Task: estimate the r²SCAN with HSE06's shift result for 48.2SnO<sub>2</sub>-25.6ZnO-23.6MgO-2.6In<sub>2</sub>O<sub>3</sub> glass (mol%) (remark: a learned potential made the glass).
Answer: refractive index at 633 nm 1.994

Task: estimate the r2SCAN result for 69.3ZrO<sub>2</sub>-13.6La<sub>2</sub>O<sub>3</sub>-17HfO<sub>2</sub> glass (mol%) (remark: a learned potential made the glass).
Answer: static dielectric constant 24.3

Task: estimate the r²SCAN with HSE06's shift result for 69.8SiO<sub>2</sub>-18.3Al<sub>2</sub>O<sub>3</sub>-11.8CaO glass (mol%) (remark: a learned potential made the glass).
Answer: calculated Tauc gap 6.75 eV and refractive index at 633 nm 1.515

Q: What does r²SCAN with HSE06's shift give for Si<sub>29</sub>Sb<sub>22</sub>Te<sub>49</sub> glass (remark: a learned potential made the glass)?
A: The refractive index at 1550 nm is 3.768.

Q: What does r2SCAN give for 77.2SnO<sub>2</sub>-16.9GeO<sub>2</sub>-5.8Ga<sub>2</sub>O<sub>3</sub> glass (mol%) (remark: a learned potential made the glass)?
A: The static dielectric constant is 13.3.

Task: estimate the r2SCAN result for 62Ga<sub>2</sub>O<sub>3</sub>·38In<sub>2</sub>O<sub>3</sub> glass (remark: a learned potential made the glass).
Answer: static dielectric constant 13.0

Q: What does r²SCAN with HSE06's shift give for 67.5HfO<sub>2</sub>-24.5Al<sub>2</sub>O<sub>3</sub>-7.9Ta<sub>2</sub>O<sub>5</sub> glass (mol%) (remark: a learned potential made the glass)?
A: The calculated Tauc gap is 5.10 eV and the refractive index at 633 nm is 1.981.

Q: What does r²SCAN with HSE06's shift give for amorphous Ca36B35Al29 oxide (remark: a learned potential made the glass)?
A: The calculated Tauc gap is 6.08 eV and the refractive index at 633 nm is 1.647.

Q: What does r²SCAN+rVV10 give for amorphous Si57Y23Ge20 oxide (remark: a learned potential made the glass)?
A: The density is 3.295 g/cm³, the Young's modulus is 68.1 GPa, the mean coordination of the cations is 4.51, the mean bond length is 1.863 Å and the formation energy is -2.89 eV/atom.

Q: What does r²SCAN+rVV10 give for amorphous Si77Ca23 oxynitride with 52% N (remark: a learned potential made the glass)?
A: The density is 2.823 g/cm³, the Young's modulus is 126 GPa, the mean coordination of the cations is 4.46, the mean bond length is 1.938 Å and the formation energy is -2.04 eV/atom.

Q: What does r²SCAN with HSE06's shift give for As<sub>11</sub>Te<sub>59</sub>Se<sub>30</sub> glass (remark: a learned potential made the glass)?
A: The refractive index at 1550 nm is 4.506.

Q: What does r²SCAN with HSE06's shift give for As<sub>16</sub>Ga<sub>10</sub>Te<sub>74</sub> glass (remark: a learned potential made the glass)?
A: The refractive index at 1550 nm is 4.555.

Task: estimate the r²SCAN+D3 result for Ga<sub>10</sub>Si<sub>8</sub>Te<sub>82</sub> glass (remark: a learned potential made the glass).
Answer: formation energy -0.0123 eV/atom

Task: estimate the a learned potential result for Sb<sub>17</sub>Si<sub>13</sub>Se<sub>70</sub> glass.
Answer: density 4.237 g/cm³ and number density 32.04 atoms/nm³

Q: What does r²SCAN with HSE06's shift give for 40ZrO<sub>2</sub>-30HfO<sub>2</sub>-30SiO<sub>2</sub> glass (mol%) (remark: a learned potential made the glass)?
A: The calculated Tauc gap is 5.47 eV and the refractive index at 633 nm is 1.946.

Q: What does r²SCAN+rVV10 give for Si<sub>0.78</sub>Al<sub>0.22</sub>O<sub>1.351</sub>N<sub>0.359</sub> glass (remark: a learned potential made the glass)?
A: The density is 2.598 g/cm³, the Young's modulus is 115 GPa, the mean coordination of the cations is 4.02, the mean bond length is 1.683 Å and the formation energy is -2.52 eV/atom.